Simulation summary

Task: estimate the r2SCAN result for the substitutional Si-S pair (both on Cu sites) in cubic Cu in #225 (108-site supercell, pair separation 4.46 Å, lattice-site separation 4.37 Å, 2 common host neighbors).
Answer: relaxation volume change ΔV_rel on pairing -0.1 Å³, largest displacement among the host lattice atoms 0.05 Å, net Bader charge of silicon 0.12 e, shortest silicon-copper distance 2.50 Å, displacement of Si from the ideal lattice site 0.02 Å and net Bader charge of sulfur -0.75 e

Task: estimate the r2SCAN result for the Si-F complex (substitutional Si and off-center substitutional F on two Al sites) in cubic Al in #225 (supercell of 108 sites, pair distance 4.11 Å, ideal sites 2.82 Å apart, no shared host neighbours, F with 3 neighbouring Al).
Answer: relaxation volume change ΔV_rel on pairing -0.3 Å³, largest displacement among the host lattice atoms 0.17 Å, net Bader charge of silicon -1.60 e, shortest silicon-aluminum distance 2.74 Å, displacement of Si from the ideal lattice site 0.06 Å and net Bader charge of fluorine -1.05 e